Calculated properties

formula & symmetry & system & theory & result & observed \\
\hline
cubic molybdenum monocarbide & - & - & DFT (PBE) & ρ$_{calc}$ 8.61 g/cm3; E$_{compound}$ − E$_{competing}$ phases 293 meV atom⁻¹; E$_{coh}$ 6.92 eV per atom; density of states at the Fermi level 0.61 per eV per atom & density 9.15 g/cm³ (fcc) \\
BeCO3 & P21/c & - & r2SCAN+rVV10 & ρ$_{calc}$ 2.50 g/cm3; E$_{coh}$ 6.02 eV per atom & - \\
NaAgSe & F-43m & - & r2SCAN meta-GGA & ρ$_{calc}$ 5.07 g/cm3; E$_{compound}$ − E$_{competing}$ phases 58 meV atom⁻¹; E$_{coh}$ 2.85 eV per atom & - \\
Na$_6$Pt$_3$H$_{10}$ & Fmmm & - & r2SCAN meta-GGA & ρ$_{calc}$ 4.68 g/cm3; E$_{compound}$ − E$_{competing}$ phases 7 meV atom⁻¹; E$_{coh}$ 2.89 eV per atom & - \\
ThIrAl & Pnma & - & r2SCAN meta-GGA & ρ$_{calc}$ 12.10 g/cm3; E$_{compound}$ − E$_{competing}$ phases 17 meV atom⁻¹; E$_{coh}$ 6.56 eV per atom; density of states at the Fermi level 0.53 per eV per atom & - \\
CsMn$_2$V$_2$O$_7$Cl & Pma2 & - & r2SCAN+U & ρ$_{calc}$ 3.72 g/cm3; E$_{compound}$ − E$_{competing}$ phases 3 meV atom⁻¹ & - \\
CaNi$_3$O$_6$ & C2/m & - & r2SCAN+U & ρ$_{calc}$ 4.55 g/cm3; E$_{compound}$ − E$_{competing}$ phases 2 meV atom⁻¹ & - \\
NbNi2Be3 & P6/mmm & - & r2SCAN meta-GGA & ρ$_{calc}$ 6.27 g/cm3; E$_{compound}$ − E$_{competing}$ phases 37 meV atom⁻¹; E$_{coh}$ 4.90 eV per atom; density of states at the Fermi level 0.38 per eV per atom & - \\
rubidium germanium chloride & P2$_1$/m & - & DFT (PBE) & ρ$_{calc}$ 2.55 g/cm3; E$_{compound}$ − E$_{competing}$ phases -82 meV atom⁻¹; E$_{coh}$ 3.13 eV per atom & - \\
MnZnSi$_2$As$_4$ & Pmc2$_1$ & - & r2SCAN meta-GGA & ρ$_{calc}$ 4.52 g/cm3; E$_{coh}$ 3.42 eV per atom & - \\
silicon diarsenide & I-4 & - & r2SCAN+rVV10 & ρ$_{calc}$ 4.47 g/cm3; E$_{coh}$ 3.62 eV per atom; density of states at the Fermi level 0.223 per eV per atom & SiAs2 (Pbam): density 4.3 g/cm³ \\
Sc4Co7Ge6 & Im-3m & - & r2SCAN meta-GGA & ρ$_{calc}$ 7.19 g/cm3 & - \\
chromium diphosphide & Pnnm & - & r2SCAN+rVV10 & ρ$_{calc}$ 4.21 g/cm3; E$_{coh}$ 4.05 eV per atom & - \\
calcium metatantalate & Pmc2$_1$ & - & r2SCAN meta-GGA & ρ$_{calc}$ 7.12 g/cm3; E$_{compound}$ − E$_{competing}$ phases 28 meV atom⁻¹; E$_{coh}$ 7.16 eV per atom & - \\
NaMn2CrO6 & C2/c & - & PBE+U & ρ$_{calc}$ 3.63 g/cm3 & - \\
Ca$_2$BC$_2$N$_2$(CN) & P1 & - & r2SCAN meta-GGA & ρ$_{calc}$ 1.95 g/cm3; E$_{compound}$ − E$_{competing}$ phases 536 meV atom⁻¹; E$_{coh}$ 5.66 eV per atom & - \\
PtBrCl & Cm & - & r2SCAN+rVV10 & ρ$_{calc}$ 6.99 g/cm3; E$_{compound}$ − E$_{competing}$ phases 70 meV atom⁻¹; E$_{coh}$ 3.35 eV per atom & - \\
potassium silver palladium chloride KAgPdCl6 & R3 & - & r2SCAN+rVV10 & ρ$_{calc}$ 3.43 g/cm3; E$_{compound}$ − E$_{competing}$ phases 58 meV atom⁻¹; E$_{coh}$ 2.83 eV per atom & - \\
rubidium monofluorophosphate & Pnma & - & r2SCAN meta-GGA & ρ$_{calc}$ 3.52 g/cm3; E$_{compound}$ − E$_{competing}$ phases -32 meV atom⁻¹; E$_{coh}$ 4.64 eV per atom & - \\
Na$_5$Mn$_5$P$_4$N & P4/n & - & r2SCAN meta-GGA & ρ$_{calc}$ 3.23 g/cm3; E$_{compound}$ − E$_{competing}$ phases 34 meV atom⁻¹; E$_{coh}$ 3.28 eV per atom & - \\
PbZnF$_6$ & R-3 & - & r2SCAN meta-GGA & ρ$_{calc}$ 5.80 g/cm3; E$_{compound}$ − E$_{competing}$ phases -32 meV atom⁻¹; E$_{coh}$ 3.49 eV per atom & - \\
Ta2NS2 & P-3m1 & - & r2SCAN+rVV10 & ρ$_{calc}$ 9.15 g/cm3; E$_{coh}$ 6.73 eV per atom; density of states at the Fermi level 0.283 per eV per atom & - \\
ScPt2Al & Fm-3m & - & DFT (PBEsol) & ρ$_{calc}$ 12.17 g/cm3; density of states at the Fermi level 0.44 per eV per atom & - \\
Cs2ThO3 & Cmc21 & - & r2SCAN+rVV10 & ρ$_{calc}$ 6.13 g/cm3; E$_{compound}$ − E$_{competing}$ phases 70 meV atom⁻¹; E$_{coh}$ 5.41 eV per atom & Cs2ThO3 (cubic): density 6.349 g/cm³ (theoretical (X-ray) density) \\
ordered W$_{0.5}$Mo$_{0.5}$O$_3$ & Pmc2$_1$ & - & r2SCAN+rVV10 & ρ$_{calc}$ 6.35 g/cm3; E$_{compound}$ − E$_{competing}$ phases 48 meV atom⁻¹; E$_{coh}$ 6.10 eV per atom & - \\
CdPoO$_3$ & P2$_1$3 & - & r2SCAN+rVV10 & ρ$_{calc}$ 8.09 g/cm3; E$_{compound}$ − E$_{competing}$ phases 66 meV atom⁻¹; E$_{coh}$ 3.63 eV per atom & - \\
Pa$_2$USb$_2$N$_3$ & P4/nmm & - & r2SCAN meta-GGA & ρ$_{calc}$ 10.28 g/cm3; E$_{compound}$ − E$_{competing}$ phases 47 meV atom⁻¹; E$_{coh}$ 6.21 eV per atom; density of states at the Fermi level 0.16 per eV per atom & - \\
rock-salt nickel oxide & - & - & DFT (PBE) & ρ$_{calc}$ 6.73 g/cm3; E$_{compound}$ − E$_{competing}$ phases 209 meV atom⁻¹; E$_{coh}$ 4.57 eV per atom & density 6.67 g/cm³ (slightly nickel-deficient), cohesive energy 4.7237 eV per atom (cubic, 0 K) \\
PdBiSb & P2$_1$3 & - & r2SCAN meta-GGA & ρ$_{calc}$ 9.86 g/cm3; E$_{compound}$ − E$_{competing}$ phases 25 meV atom⁻¹; E$_{coh}$ 3.24 eV per atom; density of states at the Fermi level 0.35 per eV per atom & - \\
cesium hexafluoroniobate & Fm-3m & - & DFT (PBE) & ρ$_{calc}$ 2.30 g/cm3; E$_{compound}$ − E$_{competing}$ phases -200 meV atom⁻¹; E$_{coh}$ 5.03 eV per atom & - \\
BaRu$_4$Sb$_{12}$ & Im-3 & spin-restricted & r2SCAN meta-GGA & ρ$_{calc}$ 8.06 g/cm3; E$_{coh}$ 3.79 eV per atom; density of states at the Fermi level 0.377 per eV per atom & - \\
Ta3Ni4IrPt2 & Pmmn & - & r2SCAN meta-GGA & ρ$_{calc}$ 16.23 g/cm3; E$_{coh}$ 6.58 eV per atom; density of states at the Fermi level 0.67 per eV per atom & - \\